Simulation summary

compound; space group; system; method; remark; VBM depth below vacuum [eV]
CuBaAs; I41md; (110) facet, 9.4 Å thick layer; rev-vdW-DF2; -; 3.52
Sn2GeSi2; C2/m; (100) surface, 10.4 Å film, hydrogen-capped; LDA; -; 4.07
ordered Ga0.5Al0.5N; -; (010) slab, roughly 8 Å in thickness, outermost Ga sites occupied by B; TASK; -; 5.03
ErSeO3Cl; Pnma; (010) facet, 10.4 Å thick layer; HSEsol; -; 8.22
GaCd2AgS4; I-42m; (100) facet, 5.7 Å thick layer; r²SCAN; -; 6.35
ordered Hf0.4Zr0.6S1.4Se0.6; -; substitutional vanadium on the Hf site (next to 2 S and 4 Se) in a sheet, 1/4 substitution; vdW-DF-C09; -; 5.82
ScTaCo2Bi2; Pmn21; (100) surface, 4.3 Å film; HLE16; -; 4.57
LaAuAsH; P3m1; (11-20) surface, 8.7 Å film; PBEsol; -; 4.32
AgZn2AlSe4; I-42m; (100) surface, 14.4 Å film; HSE06; -; 6.36
ordered HgSe0.5Te0.5; Pmn21; (100) facet, 13.4 Å thick layer; HSE12s; -; 5.54
Pb2CaBr6; -; substitutional Se on the Br site (next to 3 Pb) in a sheet, 1/18 substitution; LDA; -; 6.62
ScLuO3; Pnma; (100) facet, 11.3 Å thick layer; r²SCAN; -; 6.10
AuAgCl4; -; neutral missing Cl atom (2-fold site) in a sheet, 36 atoms/cell; r²SCAN; doubtful; 6.98
IrKF6; R-3m; (11-20) facet, 11.4 Å thick layer; HSE06; -; 8.50
RhLaAsF; P4/nmm; (101) facet, 7.3 Å thick layer; HSE12s; -; 3.16
YLiS2; I41/amd; (101) facet, 9.7 Å thick layer; HSE06; -; 6.51
PbHfCa2O6; P21/c; (010) facet, 5.8 Å thick layer; HSE06; -; 6.46
Mg2Ba3As4; C2/m; (010) facet, 6.8 Å thick layer; r²SCAN; -; 2.99
HfTe; -; (11-20) film, about 7 Å thick, with Se for the outermost Te; PBEsol; -; 3.64
MnPt2Se6; -; neutral Se-on-Pt antisite in a sheet, 27-atom cell; mBEEF; -; 5.84
Ag5F3Br2; C2/m; (100) facet, 15.4 Å thick layer; r²SCAN; -; 5.74
AuAgRb2H6; I4/mmm; (100) facet, 5.8 Å thick layer; r²SCAN; -; 4.83
InSb3Se6; P21/m; (010) surface, 6.1 Å film; HSEsol; doubtful; 5.03
AuLiH2; R-3m; (11-20) facet, 4.7 Å thick layer; HSE06; -; 5.51
In6Ga2TeSe7; Cm; sheet, 2 layers; LDA; doubtful; 5.60
Pb4SnSeTe4; R-3m; (11-20) surface, 4.5 Å film; PBEsol; -; 4.64
CdK2SbH; P21/m; (100) facet, 21.2 Å thick layer; HSEsol; -; 2.23
alpha-TiCl3; -; two-dimensional (2D) nanosheet, thickness 1 layer; r²SCAN+D3(BJ); -; 5.67
phenacite-type Ge3N4; -; (10-10) facet, 13.9 Å thick layer; TM; -; 6.93
ordered CdSn0.5Si0.5P2; I-4; (100) facet, 5.8 Å thick layer; HSE06; -; 5.04
GeS2; Fdd2; (100) facet, 11.9 Å thick layer; WC; doubtful: the cells may differ in a second way, such as a distortion that only some of them made, so their differences needn't come from the stated change; 5.90
WCoSr2O6; I4/m; (100) facet, 11.0 Å thick layer; r²SCAN+rVV10; not the ground state; 4.43